## PtAgCu2 (P4/mmm)
r2SCAN+rVV10 results
mean density of states in a window of roughly ±0.4 eV centred on EF: 0.371 states/eV per atom

## BaYB12 (Fm-3m), La substituting for Ba, 1 in 4
DFT (PBEsol) results
mean density of states in a window of roughly ±0.4 eV centred on EF: 0.095 states/eV per atom

## NbCo5 (F-43m), Mo substituting for Nb, 1 in 4
AM05 results
remark: doubtful
mean density of states in a window of roughly ±0.4 eV centred on EF: 1.483 states/eV per atom
near-EF spin polarization: -57.94 %
net spin magnetic moment per cell: 22.42 μB
maximum spin magnetic moment on a single atom: 1.559 μB

## TiTaCo2Al2Ni2 (Cm)
DFT (PBEsol) results
mean density of states in a window of roughly ±0.4 eV centred on EF: 0.673 states/eV per atom

## NiAs-type SnCu
vdW-DF-C09 results
mean density of states in a window of roughly ±0.4 eV centred on EF: 0.317 states/eV per atom

## Ca2RuAg3O6 (C2/m), mercury replacing silver (3-fold site), site fraction 1/9
DFT (PBEsol) results
remark: not the ground state
mean density of states in a window of roughly ±0.4 eV centred on EF: 0.225 states/eV per atom
near-EF spin polarization: 0.01 %
net spin magnetic moment per cell: 7.986 μB
maximum spin magnetic moment on a single atom: 1.541 μB

## Ta5WC6 (C2/m)
r2SCAN+SOC results
mean density of states in a window of roughly ±0.4 eV centred on EF: 0.329 states/eV per atom

## NbRh (P4/mmm)
DFT (PBEsol) results
mean density of states in a window of roughly ±0.4 eV centred on EF: 0.838 states/eV per atom

## Ti2In5 (P4/mbm), zirconium replacing titanium, Zr doping level: 25%
DFT-LDA results
mean density of states in a window of roughly ±0.4 eV centred on EF: 0.669 states/eV per atom

## NbSnS3Se (P3m1)
BEEF-vdW results
mean density of states in a window of roughly ±0.4 eV centred on EF: 0.355 states/eV per atom

## Y3InO (P63/mmc), neutral indium vacancy, 30-site supercell
DFT (PBEsol) results
mean density of states in a window of roughly ±0.4 eV centred on EF: 0.969 states/eV per atom

## ordered Zr0.375Ti0.625N (F222), boron replacing nitrogen (site 2 of 5), site fraction 1/16
DFT (PBEsol) results
mean density of states in a window of roughly ±0.4 eV centred on EF: 0.397 states/eV per atom

## SrLa2InN (P2/m)
DFT (PBEsol) results
mean density of states in a window of roughly ±0.4 eV centred on EF: 0.627 states/eV per atom

## Zr6CoSi2 (P31m), Zn substituting for Co, 1 in 6
r2SCAN+rVV10 results
mean density of states in a window of roughly ±0.4 eV centred on EF: 0.962 states/eV per atom

## Pd2CuSn (P4/mmm), neutral Sn-on-Cu antisite, 32-atom cell
DFT (PBEsol) results
mean density of states in a window of roughly ±0.4 eV centred on EF: 0.442 states/eV per atom

## IrInO4 (P2/c), neutral iridium vacancy, 24-site supercell
r2SCAN meta-GGA results
mean density of states in a window of roughly ±0.4 eV centred on EF: 0.654 states/eV per atom

## CoNi2Ga6 (P-3m1), neutral nickel vacancy, 36-site supercell
HSEsol results
mean density of states in a window of roughly ±0.4 eV centred on EF: 0.371 states/eV per atom

## TiZnIn2 (P4/mmm), Mn substituting for Ti, 12.5% Mn
r2SCAN meta-GGA results
mean density of states in a window of roughly ±0.4 eV centred on EF: 0.377 states/eV per atom
near-EF spin polarization: 6.16 %
maximum spin magnetic moment on a single atom: 3.961 μB

## Ge2Si5C (Cm), Sn substituting for Si (site 4 of 5), 1 in 30
DFT (PBEsol) results
mean density of states in a window of roughly ±0.4 eV centred on EF: 0.104 states/eV per atom

## NbAu2 (Cmcm), lithium replacing gold, site fraction 1/24
vdW-DF results
mean density of states in a window of roughly ±0.4 eV centred on EF: 0.663 states/eV per atom

## YRh7 (Fm-3m)
revTPSS results
mean density of states in a window of roughly ±0.4 eV centred on EF: 0.991 states/eV per atom

## CoPtPdNi (I-4m2), neutral C interstitial, 32-atom cell
v2-sregTM results
mean density of states in a window of roughly ±0.4 eV centred on EF: 1.056 states/eV per atom
near-EF spin polarization: -49.81 %
maximum spin magnetic moment on a single atom: 1.981 μB

## MgLaZn2In (I-4m2), neutral antisite lanthanum on the indium sublattice, 25-site supercell
DFT (PBEsol) results
mean density of states in a window of roughly ±0.4 eV centred on EF: 0.538 states/eV per atom

## La5Ag2In (I4/mcm)
OFR2 results
mean density of states in a window of roughly ±0.4 eV centred on EF: 1.342 states/eV per atom

## dicalcium cuprate (Ca2CuO3) (Immm)
optB86b-vdW results
mean density of states in a window of roughly ±0.4 eV centred on EF: 0.129 states/eV per atom

## Ba2Sr3Ga5Sn (P-6m2), neutral hydrogen interstitial, 33-site supercell
DFT (PBEsol) results
mean density of states in a window of roughly ±0.4 eV centred on EF: 0.370 states/eV per atom

## Co2Al3 (I4/mmm), neutral aluminum vacancy (next to 9 Al and 5 Co), 25-site supercell
r2SCAN meta-GGA results
mean density of states in a window of roughly ±0.4 eV centred on EF: 0.360 states/eV per atom
near-EF spin polarization: 29.15 %
net spin magnetic moment per cell: 4.048 μB
maximum spin magnetic moment on a single atom: 0.667 μB

## In3Bi3Se3S5 (P1)
r2SCAN meta-GGA results
mean density of states in a window of roughly ±0.4 eV centred on EF: 0.235 states/eV per atom
excess enthalpy over a mechanical mixture of R-3m In3Bi3Se8 and R-3m In3Bi3S8: 4.145 meV atom⁻¹

## TiPdNi4 (F-43m), neutral carbon interstitial, 24-site supercell
r2SCAN meta-GGA results
mean density of states in a window of roughly ±0.4 eV centred on EF: 0.907 states/eV per atom

## CuAl7 (P4/mmm), neutral aluminum vacancy (site 1 of 4), 32-site supercell
SG4 results
mean density of states in a window of roughly ±0.4 eV centred on EF: 0.384 states/eV per atom

## Nb4AlC3 MAX phase
rev-vdW-DF2 results
mean density of states in a window of roughly ±0.4 eV centred on EF: 0.308 states/eV per atom

## MnRe5Cd2Ge4 (Cmmm)
r2SCAN meta-GGA results
remark: not the ground state
mean density of states in a window of roughly ±0.4 eV centred on EF: 0.541 states/eV per atom
near-EF spin polarization: -12.72 %
Hill-averaged shear modulus GH: 83.46 GPa
E_VRH: 214.4 GPa
maximum spin magnetic moment on a single atom: 3.696 μB
νH: 0.285